First-principles data

According to LDA, a neutral vacant S site (site 2 of 6) in monoclinic MgCd2S3 (Cm, #8) (36-site supercell, all Δμ = 0 relative to the elemental phases) (remark: doubtful: it includes the strain energy of another functional's geometry) has a formation energy E_f of 3.14 eV.
At the LDA level, neutral Xe at an interstitial site in trigonal Cd2Zn2S3Se (P3m1, #156) (32-site supercell, all Δμ = 0 relative to the elemental phases) (remark: doubtful: it includes the strain energy of another functional's geometry) shows a formation energy E_f of 4.01 eV.
According to vdW-DF2, a neutral vacant Sr site in tetragonal SrMg8Zn4 (I4/mmm, #139) (52-site supercell, all Δμ = 0 relative to the elemental phases) (remark: doubtful: it includes the strain energy of another functional's geometry) has a formation energy E_f of 1.41 eV.
At the PET-OMAD-S (machine-learned potential) level, a neutral vacant La site in hexagonal LaAuSi (P63mc, #186) (24-site supercell, all Δμ = 0 relative to the elemental phases) shows a formation energy E_f of 3.76 eV.
According to HSE06, a neutral Y vacancy (3-fold site) in Y5Pd2Ag (Fmmm) (32-atom cell, from the pure elements) (remark: doubtful: it includes the strain energy of another functional's geometry) has a formation energy E_f of 1.84 eV.
According to r²SCAN+rVV10, a neutral vacant In site (site 4 of 5) in monoclinic ordered In0.625Al0.375Sb (Pm, #6) (32-site supercell, all Δμ = 0 relative to the elemental phases) (remark: doubtful) has a formation energy E_f of 2.66 eV.
According to HSE06, a neutral vacant Ni site in perovskite LiNiH3 (40-site supercell, all Δμ = 0 relative to the elemental phases) (remark: doubtful: it includes the strain energy of another functional's geometry) has a formation energy E_f of 0.61 eV.
At the LDA level, a neutral vacant I site in tetragonal silver cadmium iodide (I-42m, #121) (35-site supercell, all Δμ = 0 relative to the elemental phases) (remark: doubtful: it includes the strain energy of another functional's geometry) shows a formation energy E_f of 2.91 eV.
At the r2SCAN level, a neutral vacant O site in cubic Y4O (Pm-3m, #221) (35-site supercell, μ_Y at the Y-rich limit) shows a formation energy E_f of -0.23 eV.
According to LDA, a neutral vacant C site (next to 2 Ti and 4 V) in tetragonal TiVC (I-4m2, #119) (30-site supercell, all Δμ = 0 relative to the elemental phases) (remark: doubtful: it includes the strain energy of another functional's geometry) has a formation energy E_f of 2.86 eV.
At the PBEsol level, a neutral Mn antisite on the Mo site in cubic TaNbMoMn (F-43m, #216) (32-site supercell, all Δμ = 0 relative to the elemental phases) shows a formation energy E_f of -0.14 eV.
At the r²SCAN+rVV10 level, a neutral native Sc interstitial in monoclinic Sc8FeCu2 (C2/m, #12) (33-site supercell, all Δμ = 0 relative to the elemental phases) shows a formation energy E_f of 2.46 eV.
According to r2SCAN, a neutral vacant Ca site in rhombohedral SrCaSSe (R3m, #160) (28-site supercell, all Δμ = 0 relative to the elemental phases) has a formation energy E_f of 7.63 eV.
At the PET-OMAD-S+D3(BJ) (machine-learned potential) level, a neutral Nb antisite on the Ta site (site 2 of 2) in monoclinic TaNbAsP (Pc, #7) (32-site supercell, all Δμ = 0 relative to the elemental phases) shows a formation energy E_f of -0.19 eV.
At the MS-PBEl level, a neutral vacant As site (next to 3 Al and 1 Ga) in monoclinic Ga3Al2P2As3 (Cm, #8) (30-site supercell, all Δμ = 0 relative to the elemental phases) (remark: doubtful: it includes the strain energy of another functional's geometry) shows a formation energy E_f of 3.89 eV.
According to PET-OMat-S (machine-learned potential), a neutral vacant Ti site (site 3 of 4) in monoclinic Hf2Ti6C5 (Cm, #8) (26-site supercell, all Δμ = 0 relative to the elemental phases) has a formation energy E_f of 5.53 eV.
At the HSE06 level, a neutral vacant C site (site 1 of 2) in monoclinic Ti8C3N2 (C2/m, #12) (26-site supercell, all Δμ = 0 relative to the elemental phases) (remark: doubtful: it includes the strain energy of another functional's geometry) shows a formation energy E_f of 2.78 eV.
At the SCAN+rVV10 level, a neutral native Fr interstitial in cubic Fr2ScInCl6 (Fm-3m, #225) (30-site supercell, all Δμ = 0 relative to the elemental phases) (remark: doubtful: it includes the strain energy of another functional's geometry) shows a formation energy E_f of 1.39 eV.
At the rVV10 level, neutral O at an interstitial site in trigonal LaGeI (P-3m1, #164) (24-site supercell, all Δμ = 0 relative to the elemental phases) shows a formation energy E_f of -4.36 eV.
At the HSE06 level, a neutral vacant Li site (3-fold site) in anticotunnite lithium sulfide (48-site supercell, μ_Li at the Li-rich limit) (remark: doubtful: it includes the strain energy of another functional's geometry) shows a formation energy E_f of 3.67 eV.
According to HSE06, a neutral In vacancy in Ba2InTe4 (P21/m) (28-atom cell, from the pure elements) (remark: doubtful: it includes the strain energy of another functional's geometry) has a formation energy E_f of 3.23 eV.
At the rVV10 level, a neutral native W interstitial in monoclinic W3MoS7Se (Pm, #6) (24-site supercell, all Δμ = 0 relative to the elemental phases) (remark: doubtful: the cells may differ in a second way, such as a distortion that only some of them made, so their differences needn't come from the stated change) shows a formation energy E_f of 4.01 eV.
At the HSE06 level, a neutral vacant Zn site (site 2 of 2) in tetragonal AgCuZn2 (I-4m2, #119) (36-site supercell, all Δμ = 0 relative to the elemental phases) (remark: doubtful: it includes the strain energy of another functional's geometry) shows a formation energy E_f of 0.46 eV.
At the r2SCAN level, neutral H at an interstitial site in monoclinic CdZn2O3 (Cc, #9) (36-site supercell, all Δμ = 0 relative to the elemental phases) shows a formation energy E_f of 0.46 eV.
According to r2SCAN, a neutral As antisite on the Li site in tetragonal LiCaAs (P4/nmm, #129) (24-site supercell, all Δμ = 0 relative to the elemental phases) has a formation energy E_f of 2.76 eV.
At the PBEsol level, a neutral vacant Si site in tetragonal Sr2MnSi2O7 (P-421m, #113) (48-site supercell, all Δμ = 0 relative to the elemental phases) shows a formation energy E_f of 8.09 eV.
At the PBEsol level, a neutral Ga antisite on the Y site (site 1 of 2) in monoclinic YGaO3 (C2/c, #15) (40-site supercell, all Δμ = 0 relative to the elemental phases) shows a formation energy E_f of 4.70 eV.
At the LDA level, a neutral O vacancy in Ca2BiO4 (Fd-3m) (56-atom cell, from the pure elements) (remark: doubtful: it includes the strain energy of another functional's geometry) shows a formation energy E_f of 1.35 eV.
According to PET-OMAD-S (machine-learned potential), a neutral Ga vacancy (7-fold site) in Ba4Ga2O (P21/m) (28-atom cell, from the pure elements) has a formation energy E_f of 1.25 eV.
According to optB88-vdW, a neutral vacant Sr site in tetragonal SrAg6As2 (P4/mmm, #123) (36-site supercell, all Δμ = 0 relative to the elemental phases) (remark: doubtful: it includes the strain energy of another functional's geometry) has a formation energy E_f of 3.53 eV.
At the r2SCAN level, a neutral vacant Se site (3-fold site) in orthorhombic BaCu4Se3 (Cmcm, #63) (32-site supercell, all Δμ = 0 relative to the elemental phases) shows a formation energy E_f of 2.54 eV.
According to PET-OMat-S (machine-learned potential), a neutral vacant Co site (site 1 of 3) in monoclinic Ru2RhCo3Al6 (Pm, #6) (36-site supercell, all Δμ = 0 relative to the elemental phases) has a formation energy E_f of 1.49 eV.